Relaxed structures from a DFT study of Pb on Ga's site in free-standing monolayer GaSe

They can include metastable forms and reference structures, such as a clean host or a free molecule. Learned potentials proposed many of the starting structures, and made any amorphous part.

A slab (Ga71PbSe72, charge +2, net moment 1 μB), relaxed in r2SCAN+rVV10:
144
Lattice="22.5035 0 0 -11.2517 19.4886 0 0 0 21" pbc="T T F"
Se 3.757 2.169 8.128
Se 7.499 2.163 8.118
Se 11.251 2.159 8.123
Se 15.004 2.163 8.119
Se 18.746 2.169 8.125
Se 0 2.281 8.055
Se -1.881 5.418 8.129
Se 1.882 5.418 8.129
Se 5.623 5.413 8.117
Se 16.88 5.414 8.119
Se -3.755 8.66 8.108
Se 0 8.653 8.131
Se 3.755 8.66 8.108
Se 7.496 8.664 8.118
Se 15.007 8.665 8.12
Se -5.63 11.907 8.107
Se 1.881 11.906 8.15
Se 5.629 11.906 8.106
Se 9.375 11.911 8.115
Se 13.128 11.911 8.116
Se 7.5 15.15 8.125
Se 11.252 15.149 8.124
Se -7.5 15.15 8.127
Se -3.757 15.162 8.129
Se -0.001 15.165 8.147
Se 3.756 15.161 8.127
Se -9.276 18.348 8.053
Se 9.276 18.348 8.054
Se -5.619 18.409 8.127
Se -1.875 18.41 8.106
Se 1.874 18.409 8.105
Se 5.618 18.408 8.125
Se 9.37 5.411 8.152
Se 13.132 5.411 8.154
Se 11.251 8.668 8.15
Se -1.882 11.906 8.151
Ga 0 0 8.7
Ga 3.794 0.023 9.301
Ga 7.517 0.002 9.284
Ga 14.986 0.001 9.283
Ga 18.708 0.024 9.3
Ga 9.375 3.231 9.28
Ga 13.127 3.23 9.28
Ga 1.918 3.274 9.303
Ga 5.642 3.259 9.288
Ga 16.861 3.258 9.287
Ga 20.585 3.273 9.303
Ga 0 6.492 9.291
Ga 3.762 6.508 9.285
Ga 7.485 6.506 9.281
Ga 11.251 6.498 9.276
Ga 15.018 6.506 9.281
Ga 18.743 6.509 9.286
Ga -5.62 9.748 9.28
Ga -1.885 9.726 9.28
Ga 1.885 9.726 9.279
Ga 5.621 9.747 9.279
Ga 9.361 9.753 9.28
Ga 13.141 9.753 9.28
Ga -3.772 12.994 9.279
Ga 0 12.993 9.275
Ga 3.771 12.994 9.278
Ga 7.497 12.977 9.283
Ga 11.251 12.971 9.286
Ga 15.006 12.977 9.284
Ga -5.629 16.242 9.29
Ga 5.628 16.241 9.288
Ga 9.376 16.189 9.299
Ga 13.127 16.19 9.3
Ga -1.886 16.257 9.279
Ga 1.886 16.257 9.278
Ga 0 19.479 9.279
Pb 0.001 -0.001 11.492
Ga 7.522 0.002 11.716
Ga 14.981 0 11.715
Ga 9.374 3.231 11.716
Ga 13.128 3.23 11.716
Ga -1.893 3.286 11.741
Ga 1.893 3.286 11.741
Ga 5.635 3.254 11.722
Ga 16.87 3.253 11.721
Ga 0 6.498 11.723
Ga 3.763 6.512 11.717
Ga 7.485 6.505 11.716
Ga 11.251 6.498 11.718
Ga 15.018 6.506 11.716
Ga 18.741 6.512 11.717
Ga -5.62 9.748 11.712
Ga -1.885 9.728 11.716
Ga 1.886 9.728 11.715
Ga 5.621 9.747 11.712
Ga 9.361 9.754 11.715
Ga 13.141 9.754 11.716
Ga -3.77 12.992 11.715
Ga 0 12.993 11.716
Ga 3.77 12.993 11.714
Ga 7.493 12.972 11.714
Ga 11.251 12.981 11.72
Ga 15.009 12.973 11.716
Ga -9.353 16.204 11.738
Ga -5.624 16.239 11.721
Ga 5.623 16.238 11.719
Ga 9.351 16.203 11.737
Ga -1.884 16.257 11.714
Ga 1.884 16.256 11.713
Ga -7.457 19.484 11.739
Ga 0 19.479 11.711
Ga 7.456 19.484 11.737
Se 9.371 5.411 12.843
Se 13.132 5.411 12.841
Se 11.251 8.668 12.844
Se -1.881 11.907 12.842
Se 1.881 11.907 12.842
Se 0 15.164 12.844
Se 3.754 2.167 12.882
Se 7.501 2.163 12.881
Se 11.251 2.157 12.87
Se 15.002 2.162 12.879
Se 18.75 2.166 12.882
Se 0 2.271 12.947
Se -1.888 5.439 12.887
Se 1.888 5.439 12.887
Se 5.625 5.415 12.884
Se 16.879 5.414 12.882
Se -3.757 8.665 12.888
Se 0 8.663 12.869
Se 3.757 8.665 12.887
Se 7.495 8.665 12.874
Se 15.007 8.666 12.874
Se -5.626 11.903 12.887
Se 5.626 11.902 12.886
Se 9.374 11.91 12.882
Se 13.128 11.91 12.882
Se -7.486 15.134 12.885
Se 7.485 15.133 12.884
Se -3.749 15.157 12.869
Se 3.749 15.157 12.868
Se 11.251 15.153 12.882
Se -9.283 18.351 12.946
Se -5.597 18.403 12.886
Se -1.869 18.409 12.888
Se 1.869 18.408 12.887
Se 5.597 18.403 12.885
Se 9.284 18.352 12.942

A slab (Ga71PbSe72, charge +1), relaxed in r2SCAN+rVV10:
144
Lattice="22.5035 0 0 -11.2517 19.4886 0 0 0 21" pbc="T T F"
Se 3.761 2.172 8.131
Se 7.507 2.169 8.126
Se 11.252 2.167 8.125
Se 14.997 2.169 8.127
Se 18.744 2.172 8.135
Se 0 2.283 8.063
Se -1.881 5.424 8.139
Se 1.881 5.424 8.14
Se 5.631 5.417 8.127
Se 9.379 5.415 8.125
Se 13.126 5.415 8.126
Se 16.873 5.418 8.127
Se -3.751 8.665 8.125
Se 0.001 8.663 8.13
Se 3.752 8.666 8.124
Se 7.502 8.661 8.126
Se 11.252 8.659 8.125
Se 15.002 8.661 8.126
Se -5.622 11.907 8.123
Se -1.874 11.91 8.127
Se 1.875 11.91 8.127
Se 5.623 11.906 8.123
Se 9.376 11.904 8.126
Se 13.128 11.903 8.126
Se -7.495 15.147 8.135
Se 7.495 15.147 8.137
Se 11.252 15.146 8.131
Se -3.749 15.157 8.127
Se 0.001 15.157 8.126
Se 3.75 15.157 8.128
Se -9.275 18.347 8.059
Se 9.275 18.348 8.06
Se -5.614 18.406 8.137
Se -1.871 18.405 8.122
Se 1.872 18.405 8.123
Se 5.614 18.406 8.136
Ga 0 0.001 8.701
Ga 3.799 0.026 9.303
Ga 7.525 0.008 9.29
Ga 11.252 0.003 9.287
Ga 14.98 0.008 9.291
Ga 18.703 0.025 9.305
Ga 1.923 3.278 9.307
Ga 5.651 3.263 9.294
Ga 9.385 3.255 9.289
Ga 13.12 3.254 9.29
Ga 16.852 3.264 9.295
Ga 20.582 3.28 9.308
Ga 0 6.511 9.299
Ga 3.769 6.513 9.292
Ga 7.511 6.5 9.29
Ga 11.252 6.497 9.289
Ga 14.994 6.5 9.29
Ga 18.736 6.512 9.293
Ga -1.877 9.748 9.29
Ga 1.878 9.748 9.29
Ga 5.629 9.743 9.288
Ga 9.379 9.735 9.29
Ga 13.126 9.735 9.289
Ga 16.875 9.743 9.288
Ga -3.748 12.989 9.289
Ga 0 12.992 9.289
Ga 3.75 12.989 9.289
Ga 7.496 12.969 9.291
Ga 11.252 12.963 9.293
Ga 15.008 12.969 9.29
Ga -5.613 16.233 9.295
Ga -1.871 16.241 9.288
Ga 1.872 16.241 9.288
Ga 5.614 16.234 9.296
Ga 9.375 16.185 9.303
Ga 13.13 16.185 9.302
Pb -11.249 19.486 11.488
Ga 3.801 -0.001 11.739
Ga 7.53 0.007 11.721
Ga 11.252 0.003 11.719
Ga 14.975 0.007 11.722
Ga -1.896 3.291 11.744
Ga 1.898 3.29 11.743
Ga 5.644 3.258 11.726
Ga 9.384 3.255 11.722
Ga 13.121 3.254 11.722
Ga 16.861 3.258 11.727
Ga 0 6.516 11.729
Ga 3.771 6.516 11.723
Ga 7.51 6.499 11.723
Ga 11.252 6.496 11.722
Ga 14.995 6.499 11.723
Ga 18.734 6.516 11.724
Ga -1.877 9.75 11.723
Ga 1.879 9.749 11.723
Ga 5.629 9.743 11.72
Ga 9.379 9.736 11.722
Ga 13.125 9.736 11.722
Ga 16.875 9.743 11.721
Ga -3.747 12.988 11.721
Ga 0 12.993 11.72
Ga 3.749 12.988 11.721
Ga 7.494 12.965 11.721
Ga 11.252 12.973 11.726
Ga 15.011 12.965 11.721
Ga -9.349 16.197 11.739
Ga -5.609 16.231 11.725
Ga -1.87 16.241 11.72
Ga 1.87 16.241 11.72
Ga 5.61 16.232 11.726
Ga 9.35 16.199 11.74
Ga 7.452 19.485 11.741
Se 3.756 2.168 12.885
Se 7.508 2.168 12.885
Se 11.252 2.166 12.883
Se 14.997 2.167 12.886
Se 18.748 2.167 12.883
Se 0.001 2.27 12.941
Se -1.887 5.442 12.89
Se 1.889 5.442 12.887
Se 5.632 5.417 12.887
Se 9.379 5.415 12.886
Se 13.125 5.415 12.886
Se 16.873 5.418 12.888
Se -3.753 8.67 12.888
Se 0.001 8.671 12.887
Se 3.755 8.67 12.888
Se 7.502 8.661 12.884
Se 11.252 8.659 12.886
Se 15.002 8.662 12.884
Se -5.62 11.903 12.886
Se -1.874 11.911 12.884
Se 1.875 11.911 12.884
Se 5.621 11.903 12.887
Se 9.376 11.904 12.885
Se 13.129 11.904 12.885
Se -7.482 15.133 12.885
Se 7.483 15.132 12.884
Se -3.743 15.154 12.885
Se 0 15.157 12.883
Se 3.743 15.154 12.884
Se 11.253 15.153 12.883
Se -9.282 18.351 12.939
Se -5.594 18.402 12.883
Se -1.866 18.405 12.886
Se 1.867 18.405 12.886
Se 5.595 18.402 12.887
Se 9.284 18.352 12.939

A slab (Ga71PbSe72, net moment 1 μB), relaxed in r2SCAN+rVV10:
144
Lattice="22.5035 0 0 -11.2517 19.4886 0 0 0 21" pbc="T T F"
Se -9.244 18.326 7.845
Se -0.001 2.279 7.92
Se 3.745 2.169 8.05
Se 7.511 2.17 8.014
Se 11.266 2.167 8.035
Se 1.885 5.431 8.047
Se 5.634 5.417 8.014
Se 9.387 5.416 8.024
Se 13.136 5.411 8.04
Se -3.749 8.659 8.034
Se 0 8.665 8.033
Se 3.756 8.674 8.015
Se 7.508 8.666 8.028
Se 11.257 8.661 8.032
Se 15.006 8.656 8.041
Se -5.621 11.902 8.026
Se -1.872 11.908 8.031
Se 1.88 11.915 8.034
Se 5.629 11.918 8.027
Se 9.382 11.913 8.036
Se 13.123 11.91 8.035
Se -7.495 15.14 8.042
Se -3.741 15.153 8.021
Se 0.009 15.159 8.034
Se -5.596 18.406 8.026
Se -1.857 18.405 8.018
Se 1.891 18.405 8.037
Se 9.345 18.385 8.026
Se 18.771 2.141 8.145
Se 15.019 2.166 8.056
Se -1.879 5.407 8.079
Se 16.884 5.4 8.054
Se 3.762 15.165 8.051
Se 7.516 15.171 8.106
Se 11.234 15.172 8.104
Se 5.655 18.415 8.121
Ga 0.123 0.019 8.848
Ga 7.527 0.007 9.179
Ga 11.262 -0.001 9.189
Ga 14.997 0.007 9.224
Ga 13.136 3.248 9.204
Ga 16.875 3.25 9.244
Ga 1.864 3.26 9.198
Ga 5.641 3.256 9.181
Ga 9.383 3.251 9.184
Ga 0.005 6.509 9.206
Ga 3.772 6.515 9.181
Ga 7.509 6.497 9.181
Ga 11.258 6.496 9.192
Ga 15.007 6.491 9.205
Ga 18.744 6.505 9.213
Ga -5.622 9.743 9.195
Ga -1.875 9.745 9.195
Ga 1.881 9.746 9.188
Ga 9.383 9.745 9.192
Ga 13.129 9.743 9.196
Ga 5.63 9.75 9.182
Ga -3.749 12.991 9.188
Ga 0.002 12.993 9.191
Ga 3.756 12.993 9.199
Ga 7.504 12.976 9.208
Ga 11.253 12.98 9.216
Ga 15.008 12.974 9.195
Ga -5.612 16.236 9.182
Ga -1.87 16.243 9.185
Ga 1.88 16.243 9.202
Ga 5.621 16.235 9.247
Ga -9.356 16.256 9.192
Ga -7.496 19.467 9.164
Ga -1.844 3.246 9.253
Ga 9.377 16.269 9.288
Ga 7.538 19.467 9.313
Ga 7.519 0.008 11.607
Ga 11.241 -0.001 11.621
Ga 1.863 3.286 11.643
Ga 5.638 3.255 11.61
Ga 9.379 3.251 11.616
Ga 13.13 3.25 11.637
Ga 0.006 6.52 11.636
Ga 3.776 6.524 11.609
Ga 7.507 6.494 11.613
Ga 11.255 6.496 11.623
Ga 15.004 6.493 11.638
Ga 18.733 6.524 11.641
Ga 1.878 9.747 11.62
Ga 5.624 9.74 11.614
Ga 9.382 9.741 11.625
Ga 13.127 9.743 11.628
Ga -5.627 9.75 11.626
Ga -1.878 9.75 11.627
Ga 7.481 12.943 11.634
Ga -3.753 12.993 11.62
Ga -0.005 12.993 11.622
Ga 3.745 12.983 11.631
Ga 11.249 12.983 11.645
Ga 15.006 12.973 11.623
Ga -5.616 16.238 11.612
Ga -1.879 16.243 11.617
Ga 1.863 16.239 11.635
Ga -9.353 16.257 11.637
Ga -7.506 19.466 11.607
Ga 14.953 0.003 11.65
Pb 22.344 0.005 11.663
Ga 16.878 3.246 11.673
Ga -1.841 3.29 11.701
Ga 5.595 16.219 11.676
Ga 9.31 16.235 11.738
Ga 7.471 19.419 11.765
Se 3.755 2.162 12.743
Se 7.505 2.169 12.775
Se 11.247 2.165 12.78
Se 14.991 2.167 12.819
Se 18.769 2.165 12.82
Se 5.633 5.417 12.775
Se 9.379 5.414 12.778
Se 13.124 5.416 12.793
Se 16.876 5.422 12.814
Se -1.891 5.473 12.801
Se 1.91 5.462 12.772
Se -3.756 8.684 12.798
Se 0.002 8.681 12.79
Se 3.757 8.672 12.783
Se 7.501 8.658 12.773
Se 11.253 8.657 12.786
Se 15.004 8.664 12.787
Se -5.622 11.909 12.789
Se -1.879 11.915 12.782
Se 1.866 11.906 12.783
Se 5.607 11.881 12.796
Se 9.375 11.896 12.8
Se 13.131 11.904 12.796
Se -7.486 15.139 12.766
Se 3.716 15.136 12.812
Se 7.449 15.075 12.818
Se -3.749 15.158 12.779
Se -0.014 15.155 12.784
Se 11.264 15.158 12.787
Se -5.605 18.413 12.751
Se -1.88 18.406 12.781
Se 1.836 18.401 12.803
Se 5.529 18.391 12.834
Se -9.241 18.342 12.91
Se 0.036 2.417 13.004
Se 9.075 18.207 13.155

A slab (Ga71PbSe72, charge -1), relaxed in r2SCAN+rVV10:
144
Lattice="22.5035 0 0 -11.2517 19.4886 0 0 0 21" pbc="T T F"
Se -0.016 2.353 7.634
Se -9.229 18.303 7.653
Se 3.745 2.16 7.894
Se 7.522 2.171 7.875
Se 11.277 2.168 7.927
Se -1.894 5.424 7.946
Se 5.641 5.429 7.876
Se 9.394 5.425 7.911
Se 13.139 5.414 7.942
Se 1.898 5.472 7.879
Se -3.755 8.666 7.928
Se 0.001 8.684 7.906
Se 3.769 8.7 7.898
Se 7.516 8.684 7.93
Se 11.257 8.675 7.945
Se -5.625 11.906 7.929
Se -1.869 11.914 7.926
Se 1.893 11.929 7.937
Se 5.647 11.948 7.948
Se -3.731 15.147 7.909
Se 0.026 15.162 7.936
Se -5.564 18.396 7.883
Se -1.833 18.402 7.896
Se 1.917 18.404 7.944
Se 15.031 2.163 7.967
Se 16.883 5.393 7.958
Se 15.001 8.663 7.953
Se 9.389 11.939 7.973
Se 13.111 11.929 7.963
Se -7.504 15.14 7.955
Se 3.789 15.179 7.988
Se 18.769 2.099 8.093
Se 7.559 15.223 8.116
Se 11.203 15.21 8.105
Se 5.708 18.422 8.112
Se 9.484 18.469 8.119
Ga 0.391 0.241 8.948
Ga 7.537 0.004 9.041
Ga 1.813 3.26 8.978
Ga 5.629 3.25 9.024
Ga 3.771 6.523 9.042
Ga -7.519 19.43 8.986
Ga 15.019 0.008 9.148
Ga -1.795 3.231 9.08
Ga 13.147 3.246 9.103
Ga 9.382 3.251 9.059
Ga -3.755 6.506 9.103
Ga 0.009 6.51 9.055
Ga 7.506 6.501 9.061
Ga 11.26 6.502 9.09
Ga 15.013 6.491 9.107
Ga -5.619 9.749 9.097
Ga -1.874 9.746 9.081
Ga 1.884 9.751 9.071
Ga 5.634 9.769 9.081
Ga 9.384 9.765 9.107
Ga 13.127 9.759 9.11
Ga -7.495 12.985 9.107
Ga -3.748 12.992 9.082
Ga 0.007 12.996 9.089
Ga 3.766 13.005 9.119
Ga -5.608 16.241 9.06
Ga -1.864 16.244 9.071
Ga 1.893 16.248 9.117
Ga -9.351 16.322 9.095
Ga 0.025 19.484 9.077
Ga 16.892 3.241 9.161
Ga 7.516 13.005 9.154
Ga 11.253 13.011 9.169
Ga 5.636 16.247 9.225
Ga 9.4 16.368 9.35
Ga 7.619 19.448 9.342
Ga 1.813 3.221 11.423
Ga 5.624 3.247 11.45
Ga -7.541 19.446 11.431
Ga 7.515 0.005 11.467
Ga -1.82 3.243 11.536
Ga 9.369 3.25 11.491
Ga 13.132 3.249 11.535
Ga 0.01 6.499 11.485
Ga 3.758 6.499 11.468
Ga 7.498 6.49 11.492
Ga 11.253 6.498 11.52
Ga 15.009 6.492 11.54
Ga 18.741 6.507 11.529
Ga -5.619 9.746 11.528
Ga -1.876 9.739 11.513
Ga 1.873 9.732 11.503
Ga 5.61 9.728 11.511
Ga 9.379 9.751 11.54
Ga 13.126 9.754 11.542
Ga -3.753 12.991 11.514
Ga -0.008 12.986 11.518
Ga 15.01 12.973 11.533
Ga -5.613 16.246 11.49
Ga -1.884 16.244 11.503
Ga 1.856 16.238 11.55
Ga -0.02 19.483 11.508
Ga 14.933 -0.001 11.57
Ga 16.885 3.235 11.587
Ga 7.466 12.935 11.575
Ga 3.738 12.976 11.551
Ga 11.244 13.01 11.595
Ga -9.343 16.288 11.552
Pb 11.009 19.314 11.633
Ga 5.582 16.216 11.653
Ga 9.26 16.296 11.817
Ga 7.488 19.366 11.809
Se 3.732 2.155 12.544
Se 7.49 2.169 12.633
Se -1.874 5.439 12.649
Se 1.897 5.41 12.598
Se 5.623 5.401 12.634
Se -5.604 18.426 12.602
Se 11.235 2.166 12.662
Se 14.981 2.172 12.731
Se 18.784 2.187 12.729
Se 9.371 5.41 12.659
Se 13.12 5.418 12.689
Se 16.878 5.424 12.715
Se 3.742 8.641 12.661
Se 7.493 8.647 12.665
Se -3.747 8.67 12.689
Se 0.001 8.656 12.662
Se 11.252 8.654 12.691
Se 15.007 8.664 12.688
Se -5.612 11.903 12.691
Se -1.881 11.904 12.673
Se 1.853 11.886 12.68
Se 5.585 11.85 12.716
Se 9.371 11.89 12.736
Se 13.138 11.906 12.72
Se -7.469 15.139 12.658
Se -0.029 15.149 12.679
Se 3.682 15.119 12.748
Se -3.749 15.158 12.665
Se 11.285 15.179 12.738
Se -1.891 18.409 12.661
Se 1.805 18.401 12.713
Se 0.035 2.331 12.82
Se 7.404 15.024 12.8
Se -9.18 18.345 12.842
Se 5.46 18.393 12.794
Se 8.861 18.118 13.366

A slab (Ga71PbSe72, charge -2, net moment 1 μB), relaxed in r2SCAN+rVV10:
144
Lattice="22.5035 0 0 -11.2517 19.4886 0 0 0 21" pbc="T T F"
Se -0.003 2.387 7.591
Se -9.18 18.288 7.58
Se 3.746 2.163 7.909
Se 7.526 2.17 7.885
Se 11.281 2.165 7.944
Se 5.643 5.432 7.884
Se 9.398 5.425 7.928
Se 1.9 5.471 7.902
Se -0.002 8.68 7.927
Se 3.765 8.698 7.913
Se 7.516 8.687 7.944
Se -1.873 11.911 7.948
Se -3.735 15.146 7.927
Se -5.563 18.397 7.9
Se -1.837 18.4 7.914
Se 15.038 2.16 7.987
Se -1.888 5.408 7.977
Se 13.145 5.413 7.962
Se 16.891 5.39 7.98
Se -3.753 8.66 7.955
Se 11.261 8.677 7.963
Se 15.005 8.663 7.975
Se -5.629 11.907 7.956
Se 1.888 11.926 7.954
Se 5.641 11.942 7.959
Se 9.39 11.942 7.988
Se 13.114 11.933 7.981
Se -7.511 15.148 7.975
Se 0.02 15.16 7.955
Se 3.781 15.175 8
Se 1.911 18.402 7.959
Se 18.78 2.094 8.116
Se 7.543 15.211 8.11
Se 11.203 15.216 8.114
Se 5.696 18.416 8.117
Se 9.454 18.452 8.079
Ga 0.408 0.227 8.843
Ga 1.802 3.25 9.002
Ga 5.63 3.25 9.032
Ga -7.537 19.423 8.995
Ga 7.532 0.003 9.059
Ga -1.764 3.184 9.117
Ga 9.383 3.247 9.073
Ga 13.155 3.24 9.12
Ga -3.741 6.493 9.13
Ga 0.008 6.502 9.08
Ga 3.77 6.522 9.059
Ga 7.503 6.503 9.073
Ga 11.264 6.503 9.105
Ga 15.024 6.488 9.127
Ga -5.615 9.75 9.121
Ga -1.872 9.742 9.103
Ga 1.88 9.747 9.089
Ga 5.628 9.768 9.095
Ga 9.384 9.772 9.12
Ga 13.131 9.766 9.128
Ga -7.499 13.004 9.131
Ga -3.751 12.996 9.104
Ga 0.003 12.994 9.107
Ga 3.763 13.004 9.131
Ga -5.618 16.242 9.079
Ga -1.87 16.242 9.089
Ga 1.891 16.245 9.131
Ga -9.379 16.371 9.113
Ga 0.022 19.478 9.095
Ga 16.907 3.233 9.182
Ga 7.508 13.014 9.162
Ga 11.254 13.025 9.183
Ga 5.639 16.244 9.231
Ga 3.771 19.485 9.162
Ga 9.408 16.381 9.365
Ga 7.638 19.444 9.365
Pb 10.837 19.214 11.371
Ga -7.6 19.439 11.448
Ga 7.498 0.001 11.484
Ga 1.778 3.188 11.454
Ga 5.621 3.247 11.456
Ga 9.369 3.244 11.504
Ga 0.008 6.485 11.51
Ga 3.75 6.495 11.484
Ga 7.494 6.492 11.504
Ga 11.256 6.499 11.535
Ga -1.874 9.735 11.536
Ga 1.87 9.73 11.521
Ga 5.605 9.731 11.525
Ga -3.758 12.998 11.536
Ga -0.011 12.986 11.536
Ga -1.892 16.242 11.521
Ga -5.634 16.251 11.509
Ga -0.023 19.476 11.525
Ga -1.757 3.163 11.571
Ga 13.14 3.242 11.552
Ga 16.903 3.225 11.608
Ga -3.739 6.488 11.556
Ga 15.02 6.488 11.559
Ga -5.616 9.75 11.551
Ga 9.378 9.758 11.552
Ga 13.13 9.762 11.56
Ga -7.503 13.008 11.557
Ga 3.739 12.979 11.564
Ga 7.462 12.954 11.584
Ga 11.245 13.023 11.609
Ga 1.858 16.236 11.565
Ga -9.401 16.386 11.564
Ga 3.694 19.475 11.584
Ga 5.596 16.218 11.661
Ga 9.308 16.341 11.829
Ga 7.544 19.373 11.833
Se 3.74 2.159 12.54
Se 7.49 2.17 12.645
Se 1.9 5.398 12.609
Se 5.624 5.402 12.645
Se -5.63 18.434 12.607
Se 11.237 2.164 12.675
Se 14.987 2.165 12.742
Se 18.794 2.184 12.749
Se -1.861 5.415 12.668
Se 9.371 5.41 12.667
Se 13.124 5.416 12.702
Se 16.885 5.42 12.735
Se 3.742 8.641 12.675
Se 7.493 8.649 12.676
Se -3.745 8.666 12.708
Se 0.002 8.653 12.682
Se 11.252 8.657 12.703
Se 15.008 8.663 12.705
Se -5.62 11.912 12.708
Se -1.884 11.905 12.69
Se 1.853 11.887 12.693
Se 5.586 11.853 12.726
Se 9.368 11.895 12.742
Se 13.137 11.91 12.735
Se -0.031 15.15 12.693
Se -7.495 15.172 12.667
Se -3.759 15.164 12.682
Se -1.9 18.409 12.675
Se 1.805 18.399 12.727
Se 7.411 15.032 12.804
Se 3.686 15.12 12.756
Se 11.289 15.18 12.751
Se -9.264 18.422 12.849
Se 5.469 18.388 12.801
Se 0.066 2.261 12.853
Se 8.865 18.113 13.42

A slab (Ga71PbSe72, charge +1), relaxed in HSE06:
144
Lattice="22.6561 0 0 -11.328 19.6207 0 0 0 21" pbc="T T F"
Se 3.787 2.186 8.123
Se 7.557 2.183 8.114
Se 11.328 2.181 8.115
Se 15.098 2.183 8.114
Se 18.869 2.186 8.123
Se 0 2.291 8.061
Se -1.894 5.459 8.126
Se 1.893 5.459 8.126
Se 5.669 5.454 8.114
Se 9.442 5.451 8.114
Se 13.214 5.451 8.114
Se 16.987 5.453 8.114
Se -3.778 8.724 8.112
Se 0 8.721 8.117
Se 3.777 8.723 8.112
Se 7.553 8.72 8.115
Se 11.328 8.718 8.114
Se 15.103 8.72 8.115
Se -5.662 11.988 8.112
Se -1.888 11.99 8.115
Se 1.888 11.99 8.115
Se 5.662 11.988 8.111
Se 9.44 11.984 8.114
Se 13.216 11.984 8.114
Se 11.328 15.248 8.124
Se -7.548 15.251 8.127
Se -3.776 15.26 8.116
Se 0 15.261 8.115
Se 3.776 15.26 8.116
Se 7.547 15.251 8.127
Se -9.344 18.475 8.06
Se -5.654 18.531 8.127
Se -1.885 18.53 8.112
Se 1.884 18.53 8.111
Se 5.653 18.531 8.127
Se 9.343 18.475 8.058
Ga 0 0 8.703
Ga 3.827 0.027 9.29
Ga 7.574 0.008 9.273
Ga 11.328 0.003 9.269
Ga 15.081 0.008 9.273
Ga 18.829 0.026 9.29
Ga 1.937 3.301 9.29
Ga 5.691 3.286 9.276
Ga 9.447 3.276 9.271
Ga 13.209 3.276 9.271
Ga 16.965 3.285 9.276
Ga 20.719 3.302 9.29
Ga 7.561 6.543 9.271
Ga 11.328 6.54 9.271
Ga 15.095 6.543 9.271
Ga 0 6.554 9.279
Ga 3.794 6.555 9.273
Ga 18.862 6.556 9.273
Ga -1.891 9.813 9.27
Ga 1.89 9.813 9.27
Ga 5.666 9.809 9.269
Ga 9.442 9.801 9.271
Ga 13.214 9.801 9.271
Ga 16.989 9.809 9.269
Ga 11.328 13.049 9.276
Ga -3.775 13.077 9.27
Ga 0 13.08 9.27
Ga 3.775 13.077 9.27
Ga 7.548 13.057 9.273
Ga 15.108 13.057 9.273
Ga -5.652 16.344 9.279
Ga 5.652 16.344 9.279
Ga 9.437 16.294 9.289
Ga 13.218 16.293 9.29
Ga -1.885 16.351 9.27
Ga 1.885 16.351 9.27
Pb -0.001 -0.001 11.519
Ga 7.579 0.007 11.729
Ga 11.328 0.003 11.726
Ga 15.076 0.008 11.729
Ga 1.914 3.315 11.75
Ga 5.684 3.281 11.734
Ga 9.446 3.276 11.729
Ga 13.21 3.276 11.729
Ga 16.973 3.281 11.734
Ga 7.56 6.542 11.729
Ga 11.328 6.54 11.728
Ga 15.096 6.542 11.729
Ga 0 6.56 11.733
Ga 3.796 6.56 11.729
Ga 18.86 6.56 11.729
Ga -1.891 9.815 11.727
Ga 1.891 9.815 11.727
Ga 5.666 9.809 11.726
Ga 9.442 9.802 11.728
Ga 13.214 9.802 11.728
Ga 16.989 9.809 11.726
Ga -3.774 13.076 11.727
Ga 0 13.08 11.726
Ga 3.774 13.076 11.727
Ga 7.545 13.052 11.729
Ga 11.328 13.058 11.734
Ga 15.111 13.053 11.729
Ga -5.647 16.341 11.733
Ga 5.647 16.341 11.733
Ga -1.883 16.351 11.727
Ga 1.883 16.351 11.727
Ga 3.827 0 11.75
Ga 18.829 -0.001 11.75
Ga -1.914 3.316 11.75
Ga -9.414 16.306 11.75
Ga 9.413 16.307 11.75
Se 3.783 2.184 12.886
Se 7.559 2.182 12.887
Se 11.328 2.181 12.882
Se 15.097 2.182 12.887
Se 18.873 2.184 12.885
Se 0 2.286 12.939
Se -1.9 5.48 12.888
Se 1.9 5.479 12.888
Se 5.669 5.455 12.887
Se 9.442 5.452 12.885
Se 13.213 5.452 12.885
Se 16.986 5.455 12.887
Se -3.78 8.728 12.886
Se 0 8.73 12.885
Se 3.779 8.728 12.886
Se 7.552 8.72 12.882
Se 11.328 8.717 12.885
Se 15.103 8.72 12.882
Se -5.659 11.983 12.886
Se -1.887 11.991 12.882
Se 1.887 11.991 12.882
Se 5.658 11.983 12.886
Se 9.439 11.983 12.887
Se 13.217 11.983 12.887
Se -7.533 15.235 12.887
Se 7.533 15.235 12.887
Se -3.768 15.256 12.885
Se 0 15.259 12.882
Se 3.768 15.256 12.885
Se 11.328 15.253 12.885
Se -9.348 18.478 12.941
Se -5.633 18.527 12.887
Se -1.88 18.529 12.886
Se 1.879 18.529 12.886
Se 5.632 18.527 12.887
Se 9.348 18.477 12.942
